Calculated properties

According to r²SCAN, the BaNb8O14 (100) surface [Pbam] (top layer 3 O, then O) has a direction-averaged surface stress (tensile positive) of -3.0 N/m.
At the r²SCAN level, the cubic Laves phase NaAu2 (111) surface (top layer half a layer of Au, then Na) shows a direction-averaged surface stress (tensile positive) of 1.0 N/m.
At the r²SCAN level, the ScNiB4 (100) surface [Pbam] (top layer B, then ScNiB2) shows a direction-averaged surface stress (tensile positive) of 1.5 N/m.
At the r²SCAN+rVV10 level, the Hg2CdTe2Se (100) surface [Cmc21] (top layer HgTe, then CdSe) shows a direction-averaged surface stress (tensile positive) of 0.5 N/m.
According to r²SCAN, the Sr13Rh2 (132) surface [P-1] (top layer 2 Sr, then Sr9Rh2) has a direction-averaged surface stress (tensile positive) of 0.3 N/m.
At the r²SCAN level, the ZrTiN2 (110) surface [P4/mmm] (top layer ZrTiN2, then ZrTiN2) shows a direction-averaged surface stress (tensile positive) of 3.3 N/m.
At the r²SCAN+rVV10 level, the KAgSe (100) surface [P4/nmm] (top layer half a layer of KAgSe, then KAgSe) shows a direction-averaged surface stress (tensile positive) of -0.2 N/m.
At the r²SCAN level, the B8 AlAs (10-10) surface (top layer half a layer of Al, then As) shows a direction-averaged surface stress (tensile positive) of -1.7 N/m.
At the r²SCAN level, the YbGa2Al2 (001) surface [I4/mmm] (top layer half a layer of Yb, then Ga) shows a direction-averaged surface stress (tensile positive) of 2.2 N/m.
At the r²SCAN level, the BaBiBS4 (001) surface [C2/m] (top layer 2 S, then B) shows a direction-averaged surface stress (tensile positive) of 0.0 N/m.
At the r²SCAN level, the La2Fe2Si2C (100) surface [C2/m] (top layer half a layer of C, then La) shows a direction-averaged surface stress (tensile positive) of 0.4 N/m.
At the r²SCAN level, the (010) surface of LaNiIn4 [Cmcm] (ending in half a plane of In over In) shows a direction-averaged surface stress (tensile positive) of 0.8 N/m.
According to r²SCAN+rVV10, the La3Si3Cl2 (51-2) surface [C2/m] (top layer SiCl, then La2Si2Cl) has a direction-averaged surface stress (tensile positive) of 0.7 N/m.
According to r²SCAN, the PrCuSn2 (010) surface [Cmcm] (top layer Sn, then Pr) has a direction-averaged surface stress (tensile positive) of 2.6 N/m.
At the r²SCAN level, the Sr2Hf3O8 (100) surface [C2/m] (top layer Sr, then 4 O) shows a direction-averaged surface stress (tensile positive) of -0.7 N/m.
At the r²SCAN+rVV10 level, the Ba3SiI2 (111) surface [Fddd] (top layer Ba, then I) shows a direction-averaged surface stress (tensile positive) of -0.1 N/m.
According to r²SCAN, the La3Ta2N5S2 (001) surface [I4/mmm] (top layer S, then La) has a direction-averaged surface stress (tensile positive) of 1.3 N/m.
According to r²SCAN+rVV10, the La4PtTe2S (001) surface [P2/m] (top layer half a layer of Te, then La) has a direction-averaged surface stress (tensile positive) of 0.3 N/m.
According to r²SCAN, the SrMgAu2Ga2 (0001) surface [P-3m1] (top layer half a layer of Sr, then Ga) has a direction-averaged surface stress (tensile positive) of 0.0 N/m.
According to r²SCAN, the MnTe2 (110) surface [Pnnm] (top layer Te, then Te and 2 Mn) has a direction-averaged surface stress (tensile positive) of 1.2 N/m.
According to r²SCAN, the (10-10) surface of Zr3O [P6322] (ending in Zr2O over 2 Zr) has a direction-averaged surface stress (tensile positive) of 1.1 N/m.
According to r²SCAN, the Nb5Te4 (110) surface [I4/m] (top layer Te, then Nb) has a direction-averaged surface stress (tensile positive) of -0.6 N/m.
At the r²SCAN level, the Bi4Ti3O12 (010) surface [Pc] (top layer 2 O, then 2 O and O) shows a direction-averaged surface stress (tensile positive) of 0.1 N/m.
At the r²SCAN level, the Ba6Ga2O (10-1) surface [P21/c] (top layer Ba, then Ba and Ba) shows a direction-averaged surface stress (tensile positive) of 0.8 N/m.